First-principles data

At the r2SCAN-L level, Pd6CuBi (space group P4/mmm) shows a density of states within about 0.4 eV of the Fermi level of 0.884 states/eV per atom. At the DFT (PBEsol) level, a neutral silicon-on-nickel antisite defect in Ni2Pt5Si (space group Pbam, No. 55) (supercell of 32 atoms) shows a density of states within about 0.4 eV of the Fermi level of 1.015 states/eV per atom, a spin polarisation near the Fermi level of -4.86 %, a net spin moment of the cell of 1.014 μB and a largest spin moment on one atom of 0.185 μB. According to DFT (PBEsol), a gallium substitutional on aluminum (next to 8 Al and 4 Ti) in Al4TaTi (space group I-4m2, No. 119) (1 of 16 replaced) has a density of states within about 0.4 eV of the Fermi level of 0.493 states/eV per atom. According to optB88-vdW, a tin substitutional on magnesium in Ga2TiMg (space group P4/mmm, No. 123) (1 of 8 replaced) has a density of states within about 0.4 eV of the Fermi level of 0.452 states/eV per atom. At the hybrid DFT (HSE06) level, a germanium substitutional on carbon (next to 2 Mo, 1 Ti and 3 Zr) in MoTiZr2C4 (space group P-1, No. 2) (1 of 16 replaced) shows a density of states within about 0.4 eV of the Fermi level of 0.215 states/eV per atom. According to HISS, PtIrSc2 (space group Cmmm, No. 65) has a density of states within about 0.4 eV of the Fermi level of 0.334 states/eV per atom. According to hybrid DFT (HSE06), Ag2ZnGeTe4 (space group I-42m) has a density of states within about 0.4 eV of the Fermi level of 0.046 states/eV per atom. At the rev-vdW-DF2 level, a platinum substitutional on palladium (11-fold site) in Pd6ZrSi4 (space group P-6m2, No. 187) (1 of 36 replaced) shows a density of states within about 0.4 eV of the Fermi level of 0.399 states/eV per atom. According to r2SCAN+D3(BJ), Pd2PtSc5 (space group Fmmm, No. 69) has a density of states within about 0.4 eV of the Fermi level of 1.026 states/eV per atom. At the DFT (LDA) level, a gold substitutional on silver in Cu7Ag (space group Fmmm, No. 69) (1 of 4 replaced) shows a density of states within about 0.4 eV of the Fermi level of 0.289 states/eV per atom. At the hybrid DFT (HSE06) level, a neutral molybdenum-on-tantalum antisite defect (next to 2 Mo, 2 Ta and 4 W) in Mo2W3Ta3 (space group Amm2, No. 38) (supercell of 32 atoms) shows a density of states within about 0.4 eV of the Fermi level of 0.460 states/eV per atom. At the hybrid DFT (HSE06) level, Cd substituting for Cu (next to 4 Au, 4 Cu and 4 Zn) in Au2Cu3Zn3 (space group Pmmm) (1 in 12) (remark: doubtful) shows a density of states within about 0.4 eV of the Fermi level of 0.208 states/eV per atom. At the r2SCAN-L level, neutral interstitial yttrium in BiIrY (space group P31m, No. 157) (supercell of 27 atoms) shows a density of states within about 0.4 eV of the Fermi level of 0.439 states/eV per atom. According to DFT (r2SCAN), a manganese substitutional on gold in CuAuCa2P2 (space group P-6m2, No. 187) (1 of 4 replaced) has a density of states within about 0.4 eV of the Fermi level of 0.248 states/eV per atom, a spin polarisation near the Fermi level of -31.23 %, a net spin moment of the cell of 3.822 μB and a largest spin moment on one atom of 3.316 μB. According to LAK, Al2FeTa6 (space group P-62m, No. 189) has a density of states within about 0.4 eV of the Fermi level of 0.565 states/eV per atom. According to r2SCAN-L, a tin substitutional on indium in GaInPd2 (space group P63/mmc, No. 194) (1 of 8 replaced) has a density of states within about 0.4 eV of the Fermi level of 0.282 states/eV per atom. At the LDA (VWN) level, a hafnium substitutional on niobium in Nb4N5 (space group I4/m, No. 87) (25% Hf-doped) shows a density of states within about 0.4 eV of the Fermi level of 0.231 states/eV per atom. At the DFT (PBEsol) level, a copper substitutional on rhodium (next to 6 Lu and 3 Sn) in SnRhLu (space group P31m, No. 157) (1 of 9 replaced) shows a density of states within about 0.4 eV of the Fermi level of 0.488 states/eV per atom. At the DFT (r2SCAN) level, Nb substituting for Re (site 1 of 2) in MoReS2Te2 (space group P3m1) (1 in 6) shows a density of states within about 0.4 eV of the Fermi level of 0.383 states/eV per atom. At the BEEF-vdW level, a neutral manganese vacancy (next to 12 Mn) in FeMn7 (space group Fm-3m, No. 225) (supercell of 32 atoms) (remark: doubtful) shows a density of states within about 0.4 eV of the Fermi level of 1.450 states/eV per atom, a spin polarisation near the Fermi level of -3.75 %, a net spin moment of the cell of 2.94 μB and a largest spin moment on one atom of 1.409 μB. At the DFT (PBEsol) level, a tantalum substitutional on titanium in MoSi2-type PdTi2 (1 of 18 replaced) shows a density of states within about 0.4 eV of the Fermi level of 0.781 states/eV per atom. According to HSEsol, Cu3Ti2Si (space group P63/mmc, No. 194) has a density of states within about 0.4 eV of the Fermi level of 0.361 states/eV per atom, a spin polarisation near the Fermi level of 4.35 % and a largest spin moment on one atom of 1.174 μB. According to DFT (PBEsol), a strontium substitutional on barium in Al6CuPdBa2 (space group R-3m, No. 166) (1 of 8 replaced) has a density of states within about 0.4 eV of the Fermi level of 0.314 states/eV per atom. According to DFT (r2SCAN), a zirconium substitutional on titanium (6-fold site) in CuTi10Sb5 (space group C2, No. 5) (1 of 20 replaced) has a density of states within about 0.4 eV of the Fermi level of 0.852 states/eV per atom.